Within Boltzmann equation in r2SCAN, pyrite-type ZnSe2 (Pa-3) is found to have a share of the lattice thermal conductivity that is tunnelling between modes at 300 K by the Boltzmann equation in r2SCAN of 21.44 %, a ratio of the best direction's lattice thermal conductivity to the worst's at 300 K by the Boltzmann equation in r2SCAN of 1.00, a lattice thermal conductivity in r2SCAN at 300 K in the worst direction of 1.43 W/(m K), a mean width of the phonons, as a share of their frequency, at 300 K by the Boltzmann equation in r2SCAN of 5.67 % and a mean lattice thermal conductivity at 300 K by the Boltzmann equation in r2SCAN of 1.43 W/(m K).